DFT results

r²SCAN gives Sc3Ti2Co2Pd13 (space group P4/mmm) a ρ of 9.57 g/cc, an energy relative to the most stable decomposition products of 17 meV atom⁻¹, an energy of cohesion of 4.92 eV per atom and a density of states at the Fermi level of 0.28 per eV per atom.
r²SCAN+rVV10 predicts that PdV₃Sb₃ (space group P-1) has a ρ of 7.74 g/cc, an energy relative to the most stable decomposition products of 52 meV atom⁻¹, an energy of cohesion of 4.22 eV per atom and a density of states at the Fermi level of 0.49 per eV per atom.
r²SCAN gives ScAl3O6 (space group R3) a bulk elastic modulus of 228 GPa.
r²SCAN+rVV10 gives BeHg₃S₄ (space group P1) an E_f of -0.41 eV per atom.